thermal ALD of Ir on Ir(111) using Ir(Me-amd)(CO)2 and H2O2, doses: 10 Pa for 2 s then 100 Pa for 10 s, with 5 s purges, Me-amd: N,N'-dimethylacetamidinate
functional: a mean-field microkinetic model on optB88-vdW//rev-vdW-DF2 (worse than guessing on published processes)
remark: this model missed its lab check; the model has no sink for the precursor's carbon, so any that stays limits growth; no growth of Ir, with solid IrO2 favoured; that may be false, as this functional puts deposition too far uphill; not yet steady
net Ir loading per cycle at T = 100 °C: 0.058 atoms/nm²